We ran PBEsol on rescaled r²SCAN geometries on the interstitial-substitutional O-S pair, with S replacing Al and displaced from the ideal lattice site, in aluminum (No. 225) (108-site supercell) (remark: not checked against measurements; takes r2SCAN's k-mesh correction, which is too large for this functional; may include binding to the vacancy beside S; only an order of magnitude, with no vibrational entropy) and found that its log10 of the equilibrium pairing constant (the pairs' concentration over the product of the lone atoms', all per host atom, in dilute solution at 100 °C) is 3.9 and its log10 of the equilibrium pairing constant (the pairs' concentration over the product of the lone atoms', all per host atom, in dilute solution at 400 °C) is 2.4.
We ran RPBE on rescaled r²SCAN geometries on the Mo_Cu–Cl_Cu defect pair in copper (No. 225) (108-site supercell) (remark: not checked against measurements; only an order of magnitude, with no vibrational entropy) and found that its log10 of the equilibrium pairing constant (the pairs' concentration over the product of the lone atoms', all per host atom, in dilute solution at 100 °C) is 3.0 and its log10 of the equilibrium pairing constant (the pairs' concentration over the product of the lone atoms', all per host atom, in dilute solution at 400 °C) is 2.4.